Task: estimate the r2SCAN+rVV10 result for the reaction O-Sn(OMe)3* + NH3 → O-Sn(NH2)(OMe)2* + MeOH (co-reactant's ligand exchange; following O-H* + Sn(OMe)4 → O-Sn(OMe)3* + MeOH; the grafted Sn is bonded to one O and one OH of the surface) on α-cristobalite SiO$_{2}$(101) surface with 4.9 single silanol groups/nm² (simulation box cross-sectional area: 1.63 nm2).
Answer: saddle-point distance R(Sn···N) of the bond formed in the reaction 2.09 angstrom, H-O distance at the transition state (a bond that the reaction forms, shorter of two) 1.03 Å, H-O distance at the transition state (a bond that the reaction forms, longer of two) 1.18 Å, saddle-point distance R(N···H) of the bond broken in the reaction 1.31 angstrom, saddle-point distance R(O···H) of the bond broken in the reaction 1.55 angstrom and saddle-point distance R(Sn···O) of the bond broken in the reaction 2.31 angstrom